Simulation summary

- unsupported (111) nanosheet comprising 5 cationic layers of m-ZrO2 (P21/c), uncovered surfaces: PBEsol on r2SCAN+rVV10 geometries (remark: not checked against measurements) specific surface energy (mean of both faces) 1.3 J m-2, energy with respect to the bulk monoclinic (P21/c) phase 395.6 meV per cation, absolute vacuum-level difference between the two surfaces 0.00 eV